DFT results

NiAs-type CrS (P63/mmc) (on the lattice of NbS) was studied in r²SCAN+rVV10, where its magnetic moment equals 1.93 μ_B/atom.
Within PBEsol, FeNi8Au2 (C2/m) (on the lattice of FeNi8Cu2) is found to have a magnetic moment of 0.63 μ_B/atom.
BaNiS2O8 (No. 148) was studied in BLYP, where its magnetic moment equals 0.17 μ_B/atom.
Within PBEsol, CrRhNi2 (No. 22) (+2.4% (001) biaxial strain, out-of-plane dimension fixed) (remark: doubtful: it relaxed to a cell whose proportions differ from the given one's by over 8%) is found to have a magnetic moment of 0.00 μ_B/atom.